Task: estimate the DFT-PBEsol result for Ga3B4P7 (space group I-4m2) (-3% biaxial strain in the (100) plane, other dimensions held).
Answer: calculated band gap 0.00 eV